Within r2SCAN meta-GGA, Sr4AuIn3 (space group P4/mmm) is found to have a volume of 31.9 Å³ per atom. LaNiRhGaSb (space group P4/nmm) was studied in r2SCAN meta-GGA, where its field gradient Vzz (La) equals 0.11 ×10²¹ V/m², its field gradient's asymmetry (La) equals 0.00, its quadrupole coupling size (La) equals 0.533 MHz, its highest NQR line (La) equals 0.114 MHz, its field gradient Vzz (Rh) equals -3.03 ×10²¹ V/m² and its field gradient's asymmetry (Rh) equals 0.00. KNaPdF6 (space group P312) was studied in r2SCAN shifted to the HSE06 gap, where its refractive index at long wavelengths equals 1.52, its electronic permittivity equals 2.31, its refractive index at 589 nm equals 1.54, its birefringence at long wavelengths equals 0.017, its birefringence at 589 nm equals 0.018 and its Abbe number equals 33. Na<sub>2</sub>Y<sub>2</sub>NpS<sub>6</sub> (space group C2/m) was studied in r2SCAN+rVV10, where its mean electron effective mass equals 4.30 electron masses. MgNi<sub>4</sub>Ga<sub>8</sub> (space group I4/mmm) was studied in r2SCAN meta-GGA, where its field gradient Vzz (Mg) equals 0.73 ×10²¹ V/m², its field gradient's asymmetry (Mg) equals 0.00, its quadrupole coupling size (Mg) equals 3.49 MHz, its highest NQR line (Mg) equals 1.05 MHz, its field gradient Vzz (Ni) equals -2.52 ×10²¹ V/m² and its field gradient's asymmetry (Ni) equals 0.17. Within r2SCAN meta-GGA, CrTiVS<sub>4</sub> (space group Cm) is found to have a bulk modulus of 77 GPa. Hf2NbFe5B2 (space group P4/mbm) was studied in r2SCAN meta-GGA, where its electrons per atom (filled shells, Hf 5d) equals 3.1, its band centre from the Fermi level (filled shells, Hf 5d) equals -2.71 eV, its electrons per atom (filled shells, Nb 4d) equals 4.2, its band centre from the Fermi level (filled shells, Nb 4d) equals -2.79 eV, its electrons per atom (filled shells, Fe 3d) equals 6.9 and its band centre from the Fermi level (filled shells, Fe 3d) equals -1.92 eV. Within r2SCAN+rVV10, Mg<sub>2</sub>TeSe (space group Cm) is found to have an electron density of states mass of 0.21 m_e, an effective density of conduction states at 300 K of 2.5e+18 per cm³, a distance to the next conduction band of 0.86 eV, a hole mass of 0.80 m_e, a hole density of states mass of 2.7 m_e and an effective density of valence states at 300 K of 1.1e+20 per cm³. Within r2SCAN+rVV10, Y<sub>4</sub>BiSb<sub>2</sub>As (space group P2/m) is found to have a quadrupole coupling size (As) of 4.94 MHz and a highest NQR line (As) of 2.61 MHz. Within r2SCAN meta-GGA, Nb<sub>5</sub>CrMn<sub>4</sub> (space group P4/mmm) is found to have a bulk modulus of 218 GPa. CuGa<sub>5</sub>S<sub>8</sub> (space group C2) was studied in r2SCAN meta-GGA, where its hole mass (along a) equals 0.69 m_e, its hole mass (along b) equals 2.6 m_e and its hole mass (along c) equals 4.7 m_e. Within r2SCAN shifted to the HSE06 gap, KPaTiO<sub>5</sub> (space group C2/c) is found to have a refractive index at long wavelengths of 1.87, an electronic permittivity of 3.51, a refractive index at 589 nm of 1.91, a birefringence at long wavelengths of 0.050, a birefringence at 589 nm of 0.054 and a Abbe number of 34. TlOsH<sub>2</sub>Br<sub>8</sub> (space group C2/m) was studied in r2SCAN+rVV10, where its formation energy equals -0.36 eV per atom. CaMnAs2O7 (space group P21/c) was studied in r2SCAN+U, where its energy above hull equals 6 meV/atom and its density equals 3.89 g/cm³. LaPtZn3 (space group Cmcm) was studied in r2SCAN meta-GGA, where its colour CIELAB (L*) equals 82, its colour CIELAB (a*) equals 0.00, its colour CIELAB (b*) equals 8 and its colour CIELAB (C*) equals 8. Within r2SCAN+rVV10, 1T'-tungsten ditelluride (space group P2<sub>1</sub>/m) is found to have a wavelength (dip in reflectance) of 660 nm and a reflectance (dip in reflectance) of 35 %.